- In3SbP2 in I-4m2, -1.5% biaxial strain in the (110) plane, other dimensions held: WC E_strain 4.703 meV per atom, mean in-plane stress (negative in compression) -1.855 GPa